{"formula": "orthorhombic WZrGeSi3", "sg": "Amm2", "xc": "GGA-PBE", "formation energy [eV atom⁻¹]": -0.23}